Computed values

PBEsol run on NiAu4Cu in P4/mmm finished: near-Fermi-level density of states (DOS, window half-width ≈ 0.2 eV) = 0.454 states/eV per atom, Voigt–Reuss–Hill shear modulus = 36.63 GPa, aggregate Young's modulus Y (VRH) = 102.9 GPa, elastic constant C11 = 214.3 GPa, elastic constant C12 = 153.5 GPa, elastic constant C13 = 171.7 GPa